When antipolar orthorhombic (Pbca) HfO2 with Mg on 3.12% of the cation sites and compensating vacancies on 1.56% of the O sites (stress-free, one quasi-random Hf31MgO63 cell) is calculated with HSE06 on r²SCAN+rVV10 geometries (remark: not checked against measurements), the calculated band gap (counting any defect levels) is 5.5 eV.